Task: estimate the r2SCAN result for Y4IrAl [F-43m].
Answer: shortest Y–Ir bond length 2.79 Å, Al–Al nearest-neighbor distance 2.97 Å and shortest Y–Al bond length 3.31 Å

Task: estimate the r2SCAN result for orthorhombic Co3GeN [Cmcm].
Answer: shortest Co–N bond length 1.86 Å and shortest Co–Ge bond length 2.36 Å

Task: estimate the r2SCAN+rVV10 result for monoclinic C12H16Br2CuN4O4 [P21/c].
Answer: shortest H–Br bond length 2.33 Å

Task: estimate the r2SCAN+rVV10 result for monoclinic C11H11N3O2 [Cc].
Answer: shortest H–O bond length 1.02 Å, shortest C–H bond length 1.08 Å, shortest C–O bond length 1.23 Å, shortest C–N bond length 1.32 Å and C–C nearest-neighbor distance 1.38 Å